MACE-MPA-0 (machine-learned potential) gives Mn substituting for Cu in Cu2ZnGeTe4 in I-42m (1 in 8) a substitution energy E_sub of 0.24 eV.
optB86b-vdW predicts that a substitutional La impurity at the Sr site (La_Sr) in tausonite (STO) (site fraction 1/8) (remark: doubtful: it includes the strain energy of another functional's geometry) has a substitution energy E_sub of -1.14 eV.
DFT-r2SCAN predicts that Sn substituting for Ge (site 4 of 8) in Ge4Si3 in Cm (1 in 24) (remark: doubtful: it includes the strain energy of another functional's geometry) has a substitution energy E_sub of 0.42 eV.
PBE+D3 predicts that a substitutional S impurity at the N site (S_N) (site 4 of 4) in α-silicon nitride (site fraction 1/16) (remark: doubtful: it includes the strain energy of another functional's geometry) has a substitution energy E_sub of 4.57 eV.